compound & space group & case & theory & result & lab value \\
\hline
D022 TiAl3 & - & - & r²SCAN+rVV10 & bulk elastic modulus 117 GPa & bulk modulus = 105.6 GPa (tI8, polycrystal, average of single-crystal constants) \\
tetragonal Y2SnTe & P4/mmm & - & r²SCAN+rVV10 & mass per unit volume 5.98 g/cm³; E_compound − E_competing phases 19 meV/atom; cohesive energy E_c 4.94 eV per atom; total DOS at the Fermi energy 0.24 per eV per atom & - \\
AlN & - & Al-site Ni (Ni(Al)) & the study of a defect (r²SCAN, against HSE06's band edges) & E_form (mid-gap Fermi level, growth conditions favoring the defect) 2.73 eV; defect luminescence band maximum 2.28 eV; classical carrier capture barrier ΔE_b 2.08 eV & - \\